At the optPBE-vdW level, Y$_2$CoNi$_3$Si$_2$Ge$_2$ in I2$_1$2$_1$2$_1$, orthorhombic shows a calculated band gap of 0.0 eV.
According to DFT (r2SCAN), a neutral Si-on-Ge antisite (Si$_\text{Ge}$) in ordered Si$_{0.5}$Sn$_{0.375}$Ge$_{0.125}$ in P$\bar{4}$3m, cubic (32-atom supercell) has a DOS near E$_F$ (about ±0.4 eV) of 0.017 states/eV per atom.
At the DFT (r2SCAN) level, In replacing Pd (In$_\text{Pd}$) (site 2 of 3) in La$_4$PtPd$_3$ in Pmm2, orthorhombic (with 16.7% indium) shows a lattice constant a of 4.065 angstrom, a unit-cell parameter b of 4.731 angstrom, a c-axis lattice parameter of 11.01 angstrom, an average distance from the dopant site to its 9 nearest neighbors of 3.158 angstrom and a change in cell volume per atom of 3.646 %.
At the DFT (r2SCAN) level, a neutral W-on-Ti antisite (W$_\text{Ti}$) in TiW$_2$ in I4/mmm, tetragonal (27-atom supercell) shows a DOS near E$_F$ (about ±0.4 eV) of 0.869 states/eV per atom.
At the DFT (r2SCAN) level, the (100) surface of V5Ga3 in I-4m2 (7.3 Å film) shows a nearest-neighbor distance averaged over all atoms of 2.545 angstrom, a separation of the film's two opposite outermost atomic planes of 6.018 angstrom and a shortest interatomic distance d$_{min}$ of 2.451 angstrom.
According to DFT (r2SCAN), La2Co2Pb3GeSi2 in C2 has a calculated density of 8.733 g/cc, a nearest-neighbor distance averaged over all atoms of 2.516 angstrom, a lattice constant a of 6.484 angstrom, a unit-cell parameter b of 10.34 angstrom, a c-axis lattice parameter of 6.505 angstrom and a cell angle beta (conventional cell) of 92.18 °.
According to HSEsol+SOC, W$_4$MoS$_7$Se$_3$ in Cm, monoclinic has a calculated band gap of 1.4 eV.
According to DFT-PBEsol, the (010) face of In$_2$AlNP$_2$ in Imm2, orthorhombic (3.9-Å-thick slab) has a calculated band gap of 0.6 eV.
According to DFT (LDA), a neutral Se vacancy (site 2 of 4) in Pb6SnSe4Te3 in Cm (42-atom cell, from the pure elements) has an energy of formation of 2.3 eV.
At the r2SCAN+SOC level, the (110) face of AgSn$_4$Se$_5$ in I4/m, tetragonal (13.0-Å-thick slab) shows an E$_{vac}$ − E$_F$ of 4.6 eV.
According to TASK, Ca replacing Sn (Ca$_\text{Sn}$) in NiAs-type IrSn (with 6.25% calcium) has a DOS near E$_F$ (about ±0.4 eV) of 0.382 states/eV per atom.
At the hybrid DFT (HSE06) level, the (11-20) surface of Ba2PdSe in R-3m (4.6 Å film) shows a nearest-neighbor distance averaged over all atoms of 3.021 angstrom, a separation of the film's two opposite outermost atomic planes of 2.110 angstrom and a shortest interatomic distance d$_{min}$ of 2.999 angstrom.
At the DFT (r2SCAN) level, CoVO$_4$ in Cmcm, orthorhombic shows a calculated minimum vertical band gap of 1.227 eV.
According to rev-vdW-DF2, Sr substituting for Ba in BaNi3Ga2 in P-1 (1 in 4) (remark: doubtful: it includes the strain energy of another functional's geometry) has a substitution energy E$_{sub}$ of 0.0 eV.
At the DFT-PBEsol level, the (100) surface of Cs2MoOF5 in I4mm (12.9 Å film) shows a surface energy per unit area of 0.1 J/m2.
At the SOGGA11 level, Pt$_3$Ni$_2$Al$_3$ in P4mm, tetragonal shows a DOS near E$_F$ (about ±0.4 eV) of 0.525 states/eV per atom.
At the DFT-PBEsol level, Sr$_2$Ni$_4$Ga$_3$Sn in C222, orthorhombic shows a lattice constant a of 6.039 angstrom, a unit-cell parameter b of 6.077 angstrom and a c-axis lattice parameter of 9.776 angstrom.
At the r2SCAN+SOC level, the (110) surface of CsCl-type LaAg in Pm-3m (15.9 Å film) shows a DOS near E$_F$ (about ±0.2 eV) of 0.982 states/eV per atom.
According to DFT-PBEsol, the (010) surface of CoZnSn in Ama2 (8.1 Å film) has a net spin moment of 0.2 μB/atom.
At the SevenNet-l3i5 (machine-learned potential) level, a neutral missing Mo atom (v$_\text{Mo}$) in MoRu$_4$Al$_3$ in P4/mmm, tetragonal (32-atom supercell, referenced to the pure elements) shows an energy of formation of 3.0 eV.
According to N12, P replacing S (P$_\text{S}$) (site 2 of 2) in TiSn$_4$S$_2$Se$_8$ in P3m1, trigonal (1/6 substitution) has a calculated ε(lowest unoccupied) − ε(highest occupied) of 0.000 eV.
At the DFT (r2SCAN) level, the (100) face of FrGaSSe in P$\bar{1}$, triclinic (11.1-Å-thick slab) shows a surface energy per unit area of 0.4 J/m2.
At the rVV10 level, ZrMo$_3$S$_7$Cl in P1, triclinic (pair in the middle configuration) shows a DOS near E$_F$ (about ±0.4 eV) of 0.204 states/eV per atom and a pair association energy (negative favors association) of 0.433 eV.
According to DFT-PBEsol, the (100) face of NiAl$_2$ in I4/mmm, tetragonal (10.0-Å-thick slab) has a surface energy per unit area of 1.7 J/m2.
According to DFT (LDA), N replacing C (N$_\text{C}$) (next to 3 Ge and 1 Si) in Ge$_3$SiC in Cm, monoclinic (1/6 substitution) has a DOS near E$_F$ (about ±0.4 eV) of 0.108 states/eV per atom.
At the HISS+SOC level, the (100) face of K$_2$HgSeTe in P2$_1$/m, monoclinic (15.9-Å-thick slab) shows a calculated band gap of 1.9 eV.
At the OFR2 level, VRu$_3$Si$_2$ in P4/mmm, tetragonal shows a DOS near E$_F$ (about ±0.2 eV) of 0.475 states/eV per atom and a spin polarization near the Fermi level of 16.63 %.
At the hybrid DFT (HSE06) level, Rh18BiP11 in C2 shows a DOS near E$_F$ (about ±0.4 eV) of 0.277 states/eV per atom.
According to hybrid DFT (HSE06), the (110) face of Ir$_3$ZnGa$_2$ in P4/mmm, tetragonal (4.3-Å-thick slab) has a DOS near E$_F$ (about ±0.2 eV) of 0.500 states/eV per atom.
At the PET-OMat-S (machine-learned potential) level, KMgSbBr4Cl2 in C2 shows an E$_{form}$ of -1.4 eV per atom.
At the hybrid DFT (HSE06) level, a neutral missing Hf atom (v$_\text{Hf}$) (site 2 of 2) in YSc$_2$Hf$_3$N$_6$ in C2/m, monoclinic (36-atom supercell) shows a DOS near E$_F$ (about ±0.4 eV) of 0.167 states/eV per atom.
At the DFT (r2SCAN) level, the (11$\bar{2}$0) face of Ti$_2$NAs in R3m, rhombohedral (6.3-Å-thick slab) shows a DOS near E$_F$ (about ±0.2 eV) of 0.545 states/eV per atom.